First-principles data

tetragonal CoSn2 (cobalt distannide) in I4/mcm, (1 0 1) surface, 8.2 Å thick; DFT-PBE (remark: doubtful: it includes the strain energy of another functional's geometry); surface energy: 0.59 J/m2
hexagonal Sn2Mo(0001) slab in P6222, 9.9 Å thick; DFT-PBEsol; surface energy: 1.26 J/m2
MoSi2-type Al2Fe(1 0 0) slab, 7.4 Å thick; r2SCAN+rVV10 (remark: doubtful: it includes the strain energy of another functional's geometry); surface energy: 3.09 J/m2
wurtzite zinc monoxide(10-10) slab in P63mc, 11.4 Å thick; DFT (LDA) (remark: doubtful: it includes the strain energy of another functional's geometry); surface energy: 1.06 J/m2
Mg4AlSb in R-3m, (11-20) surface, 9.4 Å film; DFT (LDA) (remark: doubtful: it includes the strain energy of another functional's geometry); surface energy: 0.68 J/m2
cubic AlMoTi2(1 1 0) slab in Fm-3m, 8.9 Å thick; DFT-PBE (remark: doubtful: it includes the strain energy of another functional's geometry); surface energy: 2.06 J/m2
Ga3AlN3P in Cm, (010) surface, 8.3 Å film; rev-vdW-DF2 (remark: doubtful: it includes the strain energy of another functional's geometry); surface energy: 0.97 J/m2
monoclinic InSc5N6(1 0 0) slab in C2/m, 14.3 Å thick; PET-OMat-S (machine-learned potential); surface energy: 2.56 J/m2
δ-titanium(III) nitride(0 0 1) slab, 6.4 Å thick; PET-MAD-S 1.6 (machine-learned potential); surface energy: 1.33 J/m2
monoclinic ordered RuGe0.5Si0.5(1 0 0) slab in P21, 14.4 Å thick; DFT-r2SCAN; surface energy: 1.94 J/m2
1T-lithium titanium disulfide(10-10) slab in P-3m1, 14.7 Å thick; DFT-PBE (remark: doubtful: it includes the strain energy of another functional's geometry); surface energy: 0.56 J/m2
SrLi4CTe in R3m, (11-20) surface, 10.6 Å film; DFT (LDA) (remark: doubtful: the cells may differ in a second way, such as a distortion that only some of them made, so their differences needn't come from the stated change); surface energy: 0.47 J/m2
trigonal Zr2HfN3(10-10) slab in P-3m1, 11.1 Å thick; PET-OMat-S (machine-learned potential); surface energy: 2.27 J/m2
NiAs-type SnPt(10-10) slab in P63/mmc, 7.1 Å thick; PET-OMat-S (machine-learned potential); surface energy: 0.78 J/m2
eta-Sn4Au(0 0 1) slab in Ccce, 9.8 Å thick; MACE-MPA-0 (machine-learned potential); surface energy: 0.39 J/m2
tetragonal rutile vanadium(IV) oxide(1 0 0) slab, 6.8 Å thick; DFT-PBEsol; surface energy: 0.77 J/m2